DFT results

1. Si(100)-(2×1):H,OH with one of each on every dimer and all OH along the same edge of the row, I atom (bonded to Ti; one of 4 alike) of intact adsorbed TiI4, adsorbed at a surface density of 0.85 × 10¹⁴ per cm²: PBEsol ΔSCF on r²SCAN+rVV10 geometries (remark: not checked against measurements; the surface is metastable, as it has a lower form; less sure, as electrons probably drifted into a level that the hole pulls down) core-level I 3d5/2 binding-energy shift (relative to I bonded to Ti in gaseous titanium tetraiodide) -2.05 eV